First-principles data

According to DFT (PBE), diamond-cubic Ge has a bulk modulus B_0 of 59 GPa. Experimentally, Ge (Fd-3m) has a bulk modulus of 75 GPa (diamond, 300 K). At the PET-OMat-S (machine-learned potential) level, ordered Ge0.5Si2.5N4 (space group No. 6) (+0.8% biaxial strain parallel to (001)) shows a cell volume per atom of 11.1 Å^3/atom.